Computed values

Within PBEsol, monoclinic intermetallic YNiZn3 (P2_1/m, no. 11) is found to have a θD from the mean sound velocity of 266.1 K.

Ta2CoSi2 (C2/m) was studied in PBEsol, where its θD from the mean sound velocity equals 442.5 K.

orthorhombic intermetallic TiTaMo2 (Cmcm, no. 63) was studied in PBEsol, where its θD from the mean sound velocity equals 276.0 K.

Within r2SCAN, NaZn2InS4 (Cm) is found to have a θD from the mean sound velocity of 226.4 K.